Crystal & Symmetry & Functional & Estimated E$_{em}$ (Ce³⁺, 5d→4f) [eV] \\
\hline
Sr3Ga3Ge2SbO14 & P321 & an estimate of Ce³⁺'s light (r2SCAN+U ΔSCF and a learned potential's force constants, scaled to measurement) & 3.14 \\
tetragonal BaWO$_{4}$ & - & an estimate of Ce³⁺'s light (r2SCAN+U ΔSCF and a learned potential's force constants, scaled to measurement) & 3.68 \\